DFT results

bare Ag(111) substrate, ordered monolayer of the sulfonic acid C12H26O3S (R-SO3H → RSO3* + ½ H2, R = dodecyl), Γ = 3.47 molecules nm⁻², 1/cell by r²SCAN+rVV10 on rev-vdW-DF2 geometries (remark: not checked against measurements) -> reaction energy per molecule relative to the uncoated surface and gas-phase molecules (negative = favorable) -1.98 eV, bare-substrate work function 4.56 eV
bare tetragonal SrTiO3(001), SrO-ended, ordered monolayer of the alcohol C8H18O (R-OH → RO* + H*, R = octyl, H* on a surface anion), Γ = 3.3 molecules nm⁻², 1/cell by BEEF-vdW on rev-vdW-DF2 geometries (remark: not checked against measurements) -> reaction energy per molecule relative to the uncoated surface and gas-phase molecules (negative = favorable) -1.60 eV
bare MgO(100) surface, ordered monolayer of the thiol C8H18S (R-SH → RS* + H*, R = octyl, H* on a surface anion), Γ = 4.55 molecules nm⁻², 2/cell by BEEF-vdW on rev-vdW-DF2 geometries (remark: not checked against measurements; protons moved, so the layer isn't quite the equation's product) -> reaction energy per molecule relative to the uncoated surface and gas-phase molecules (negative = favorable) -0.82 eV
bare Mo(110), ordered monolayer of the carboxylic acid C7H5F9O2 (R-COOH → RCOO* + ½ H2, R = 1H,1H,2H,2H-perfluorohexyl), 3.58 molecules per nm², 1 per cell by rev-vdW-DF2 (remark: not checked against measurements; a carboxylate has bent over, and binds through its carbon too) -> reaction energy per molecule relative to the uncoated surface and gas-phase molecules (negative = favorable) -2.71 eV, SAM formation energy per area vs the unfunctionalized surface and gas-phase precursor (favorable when negative) -9.7 eV/nm²
β-Si3N4(0001) terminated with 6.0 OH nm⁻² and 6.0 NH nm⁻², ordered monolayer of the aminosilane C15H33NSi (O-H* + R-SiMe2(NMe2) → O-SiMe2R* + HNMe2, R = undec-10-enyl), Γ = 2 molecules nm⁻², 1/cell by r²SCAN+rVV10 on rev-vdW-DF2 geometries (remark: not checked against measurements; the uncoated surface has a lower, rebuilt form) -> reaction energy per molecule relative to the uncoated surface and gas-phase molecules (negative = favorable) -1.53 eV
bare Ti(0001) substrate, ordered monolayer of the thiol C6H6S (R-SH → RS* + ½ H2, R = phenyl), Γ = 3.37 molecules nm⁻², 1/cell by r²SCAN+rVV10 on rev-vdW-DF2 geometries (remark: not checked against measurements; r2SCAN+rVV10's magnetism here may be an artefact; a ring has leant over, and binds through its carbons; without spin, though the layer may be magnetic) -> reaction energy per molecule relative to the uncoated surface and gas-phase molecules (negative = favorable) -4.03 eV
bare Ir(111), ordered monolayer of the sulfonic acid C4H10O3S (R-SO3H → RSO3* + ½ H2, R = butyl), 4.49 molecules per nm², 2 per cell by BEEF-vdW on rev-vdW-DF2 geometries (remark: not checked against measurements; a thicker slab probably binds a little more strongly) -> reaction energy per molecule relative to the uncoated surface and gas-phase molecules (negative = favorable) -0.73 eV
bare AlN(10-10), ordered monolayer of the sulfonic acid C8H18O3S (R-SO3H → RSO3* + H*, R = octyl, H* on a surface anion), 3.24 molecules per nm², 1 per cell by optB88-vdW on rev-vdW-DF2 geometries (remark: not checked against measurements) -> reaction energy per molecule relative to the uncoated surface and gas-phase molecules (negative = favorable) -5.96 eV
bare TiC(100) surface, ordered monolayer of the thiol C8H18S (R-SH → RS* + ½ H2, R = octyl), Γ = 4.29 molecules nm⁻², 2/cell by optB88-vdW on rev-vdW-DF2 geometries (remark: not checked against measurements) -> reaction energy per molecule relative to the uncoated surface and gas-phase molecules (negative = favorable) -1.58 eV
bare ZrN(100), ordered monolayer of the carboxylic acid C9H18O2 (R-COOH → RCOO* + ½ H2, R = octyl), 4.77 molecules per nm², 1 per cell by r²SCAN+rVV10 on rev-vdW-DF2 geometries (remark: not checked against measurements) -> reaction energy per molecule relative to the uncoated surface and gas-phase molecules (negative = favorable) -3.77 eV, bare-substrate work function 2.28 eV
bare Pt(111) substrate, ordered monolayer of the phosphonic acid C11H25O3P (R-PO(OH)2 → RPO3H* + ½ H2, R = undecyl), Γ = 5 molecules nm⁻², 1/cell by r²SCAN+rVV10 on rev-vdW-DF2 geometries (remark: not checked against measurements; includes a rearrangement of the surface) -> reaction energy per molecule relative to the uncoated surface and gas-phase molecules (negative = favorable) -1.92 eV
bare GaN(10-10) surface, ordered monolayer of the phosphonic acid C2H7O3P (R-PO(OH)2 → RPO3H* + H*, R = ethyl, H* on a surface anion), Γ = 2.43 molecules nm⁻², 2/cell by r²SCAN+rVV10 on rev-vdW-DF2 geometries (remark: not checked against measurements; protons moved, so the layer isn't quite the equation's product) -> reaction energy per molecule relative to the uncoated surface and gas-phase molecules (negative = favorable) -5.63 eV